CaY3 (P63/mmc), (10-11) surface, 8.5 Å film by SevenNet-l3i5 (machine-learned potential) → specific surface energy 0.48 J/m2
WV2 (I4/mmm), Ti substitutional on vanadium (Ti_V), 1-in-18 replacement by DFT-r2SCAN → energy of substitution 0.33 eV
PtMn3Nb2 (P63/mmc), Pd substitutional on Pt (Pd_Pt), 1-in-6 replacement by DFT-HSE06 → energy of substitution 1.01 eV
AlAg2F5, (010) surface slab, slab thickness of about 14 Å, surface indexed in the ordered cell by DFT-r2SCAN → calculated E_g 1.38 eV
Cd5SSeTe3 (R3m) by DFT-PBEsol → formation energy from the elements -0.43 eV atom⁻¹
PtCo4Fe (P6/mmm) by EAM (force field) → lowest zone-centre optic mode frequency (negative when imaginary) -93.02 cm^-1
SnCdK2 (Cmcm), neutral Sn on the Cd site (Sn_Cd), 32 atoms/cell by DFT-PBEsol (remark: doubtful: the moment doesn't fit the electron count, so bands are partly filled on this k-mesh) → M_tot per cell 1.142 μB, maximum site-projected spin moment 0.147 μB
AgCu2Al (P4mm), (110) surface, 10.9 Å film by DFT-PBEsol → WF 4.71 eV